First-principles data

Pd6IrCr (space group P4/mmm, no. 123) / r²SCAN-L (remark: doubtful) / density of states within about 0.2 eV of the Fermi level: 1.264 states/eV per atom / spin polarisation near the Fermi level: 28.61 % / largest spin moment on one atom: 3.232 μB
Sc3Te2S2 (space group C2/m, no. 12) / PBEsol / density of states within about 0.2 eV of the Fermi level: 0.471 states/eV per atom
Cu2Ag (space group Cmcm, no. 63), shear strain of +4.5% between the [100] and [010] directions / AM05 / density of states within about 0.2 eV of the Fermi level: 0.299 states/eV per atom
RuHfGe (space group P-6m2, no. 187), constrained to the NbRuGe lattice / MS-B86bl / density of states within about 0.2 eV of the Fermi level: 0.705 states/eV per atom / mean Fermi velocity: 4.488 10⁵ m/s
Ni2ZrGe (space group P63/mmc, no. 194) / r2SCAN / density of states within about 0.2 eV of the Fermi level: 0.707 states/eV per atom
PaRu2In (space group Fm-3m), -1.6% biaxial strain in the (001) plane / rVV10 (remark: doubtful: the average over energy may be far from the value at the Fermi level itself, and can even change the other way) / density of states within about 0.2 eV of the Fermi level: 0.537 states/eV per atom / mean Fermi velocity: 2.829 10⁵ m/s
In2Y6O (space group Fm-3m, no. 225) / TM / density of states within about 0.2 eV of the Fermi level: 0.919 states/eV per atom
ordered Zr0.5Ti0.5Ir3 (space group Fm-3m, no. 225), [001] axis strained uniaxially by -1.6% / TM / density of states within about 0.2 eV of the Fermi level: 0.704 states/eV per atom / energy relative to the unstrained cell: 3.629 meV/atom / uniaxial stress, positive in tension: -4.904 GPa
Ir3Ca2As4 (space group P4mm, no. 99), [001] axis strained uniaxially by -1.5% / r2SCAN / density of states within about 0.2 eV of the Fermi level: 0.351 states/eV per atom / energy relative to the unstrained cell: 1.485 meV/atom / uniaxial stress, positive in tension: -1.772 GPa
Sc4Ru2NiGa (space group R-3m) / vdW-DF3-opt2 / density of states within about 0.2 eV of the Fermi level: 0.529 states/eV per atom
NiAg4Al5 (space group P3m1) / PBEsol / density of states within about 0.2 eV of the Fermi level: 0.370 states/eV per atom
NbSn2SSe5 (space group P3m1), at 1.5 GPa / HSE06+D3(BJ) / density of states within about 0.2 eV of the Fermi level: 0.198 states/eV per atom
Co4W3Ta2 (space group P-3m1, no. 164), constrained to the Ta2W3Mo4 lattice / BEEF-vdW / density of states within about 0.2 eV of the Fermi level: 0.761 states/eV per atom / spin polarisation near the Fermi level: 11.07 % / largest spin moment on one atom: 1.616 μB
Cu3Rh5 (space group Cmmm, no. 65) / PBEsol / density of states within about 0.2 eV of the Fermi level: 1.343 states/eV per atom / shear modulus (Hill average): 93.07 GPa / Young's modulus (Hill average): 247.0 GPa / Poisson's ratio (Hill average): 0.327 / longitudinal speed of sound in a polycrystal: 5.639 km/s / transverse speed of sound in a polycrystal: 2.860 km/s
V4N (space group Pm-3m, no. 221), (110) in-plane biaxial strain of +1%, no out-of-plane cell relaxation / HSE06 / density of states within about 0.2 eV of the Fermi level: 0.731 states/eV per atom / energy relative to the unstrained cell: 2.861 meV/atom / mean in-plane stress, positive in tension: 3.759 GPa
CuAuBa2As2 (space group P-6m2, no. 187), pressurized to 8 GPa / vdW-DF3-opt2 / density of states within about 0.2 eV of the Fermi level: 0.103 states/eV per atom